Ag5Al4 (Immm), +1.2% biaxial strain in the (010) plane
functional: rMS-RPBEl
N(E) within ~0.2 eV of EF: 0.350 states/eV per atom

Nb4Mo3Ni2 (P-3m1), -2.25% uniaxial strain along [1-100]
functional: r2SCAN+SOC
N(E) within ~0.2 eV of EF: 1.012 states/eV per atom

GaInNb₄C₂ (#187), ε_biax = -0.8% in the (0001) plane
functional: GGA-PBEsol
N(E) within ~0.2 eV of EF: 0.426 states/eV per atom
strain energy per atom: 1.804 meV/atom
mean in-plane stress (negative in compression): -2.484 GPa

AlPtWRu (#216)
functional: SOGGA
N(E) within ~0.2 eV of EF: 1.137 states/eV per atom
avg. Fermi velocity vF: 2.145 10⁵ m/s